As measured, the interface of ZnS with GaP has a valence band offset of 0.83 eV (GaP's edge is the higher). Calculations on the interface of GaP with ZnS, pseudomorphic on ZnS(110) with HSE06 with spin–orbit coupling yield a valence-band edge of GaP above that of ZnS of 1.20 eV, a calculated energy gap of GaP of 2.04 eV and a calculated energy gap of ZnS of 3.39 eV.
With r2SCAN+rVV10, we obtain for cubic TiRe(110) on a cubic SrO(100) substrate (remark: this method failed a lab check: work of separation) an ideal work of separation (W_sep) of 1.01 J/m^2.
With r2SCAN+rVV10, we obtain for cubic NbC(100) on a hexagonal Ti2AlC(0001) substrate an ideal work of separation (W_sep) of 4.05 J/m^2, a shortest distance across the interface of 2.23 Å and a ΔΦ (NbC relative to Ti2AlC) of -1.13 eV.
With r2SCAN, we obtain for V5Ni4P4 (space group I4/m, no. 87) a K0 of 227 GPa.
Calculations on orthorhombic BaZnF4(010) on a tetragonal PbTiO3(100) substrate with r2SCAN+rVV10 yield an ideal work of separation (W_sep) of 1.08 J/m^2, a shortest distance across the interface of 2.04 Å and an interfacial dipole of -0.134 eV.
With HSE06 with spin–orbit coupling, we obtain for the interface of GaSb with InxAl1−xAs (x = 0.125), pseudomorphic on In0.5625Al0.4375As(001) a conduction-band edge of In0.125Al0.875As above that of GaSb of -0.196 eV, a valence-band edge of GaSb above that of In0.125Al0.875As of 1.19 eV, a calculated energy gap of GaSb of 0.661 eV and a calculated energy gap of In0.125Al0.875As of 1.65 eV.
Calculations on cubic TiW(110) [bcc (110)] on a tetragonal MgF2(110) substrate with r2SCAN+rVV10 yield a shortest distance across the interface of 2.05 Å and an interfacial dipole of 0.389 eV.
With r2SCAN+rVV10, we obtain for cubic TiIr3(110) on an orthorhombic CaZrO3(100) substrate (remark: this method failed a lab check: work of separation) an ideal work of separation (W_sep) of 2.44 J/m^2.
Calculations on cubic CaF2(110) on a trigonal Rb2PtC2(10-10) substrate with r2SCAN+rVV10 yield an ideal work of separation (W_sep) of 0.643 J/m^2, a shortest distance across the interface of 2.62 Å and an interfacial dipole of 1.53 eV.
Calculations on Ga2Ti2O7 (space group P2/m, no. 10) with r2SCAN yield a K0 of 188 GPa.
Calculations on the orthorhombic CaNb2O4(100)/cubic BaSnO3(110) interface, fit 2 with r2SCAN+rVV10 with HSE06 band edges yield a valence-band edge of CaNb2O4 above that of BaSnO3 of 3.22 eV and a conduction-band edge of CaNb2O4 above that of BaSnO3 of 2.73 eV.
With r2SCAN+rVV10, we obtain for F-43m GaAs(110) on Cm ScAl3N4(010) [wurtzite (11-20)] an ideal work of separation (W_sep) of 1.07 J/m^2, a shortest distance across the interface of 1.91 Å and an interfacial dipole of 1.21 eV.
Calculations on P42/mnm RuO2(101) on I4/mcm CoSn2(110) with r2SCAN+rVV10 yield an ideal work of separation (W_sep) of 1.92 J/m^2, a shortest distance across the interface of 1.85 Å and a ΔΦ (RuO2 relative to CoSn2) of 0.881 eV.
Calculations on cubic K2SiF6(111) on a 4H SiC(11-20) substrate with r2SCAN+rVV10 yield an ideal work of separation (W_sep) of 0.453 J/m^2, a shortest distance across the interface of 1.67 Å and an interfacial dipole of -3.09 eV.
Calculations on cubic GaN(110) on an orthorhombic YScO3(100) substrate with r2SCAN+rVV10 yield an ideal work of separation (W_sep) of 2.17 J/m^2, a shortest distance across the interface of 1.85 Å and an interfacial dipole of 1.08 eV.
With r2SCAN+rVV10, we obtain for cubic NaF(100) on a tetragonal Rb2HgO2(001) substrate an ideal work of separation (W_sep) of 0.222 J/m^2, a shortest distance across the interface of 2.80 Å and an interfacial dipole of 0.527 eV.